First-principles data

[DFT-PBEsol] Ti at the Σ5 (310)[001] symmetric tilt grain boundary in bcc Mo, 1.27 solute atoms per nm² (remark: the same calculation in r2SCAN missed its lab check; the solute's site lies off the boundary plane): ΔE_seg of the lowest-energy segregation site vs. the most stable bulk Mo site (negative = favourable) = 0.12 eV